Calculated properties

| crystal | case | functional | remark | result |
|---|---|---|---|---|
| interstitial Cl in loosely packed, low-density amorphous InGaZnO$_4$ (5.24 g/cm³) | averaged over sites | DD-PBE0 | a learned potential made the glass; not checked against measurements; a lower hop is often missed; one hop doesn't show how mobile it is | lowest single-jump migration energy of Cl (charge -1) 0.65 eV |
| H interstitial in an amorphous In-Sn mixed oxide (In:Sn = 1:1 by moles of metal) | averaged over sites | DD-PBE0 | a learned potential made the glass; not checked against measurements; in r2SCAN it would probably ionise first at some sites; a larger cell would probably lower r2SCAN's barrier at some sites | lowest single-jump barrier, M–H → M′–H, charge -1 0.82 eV |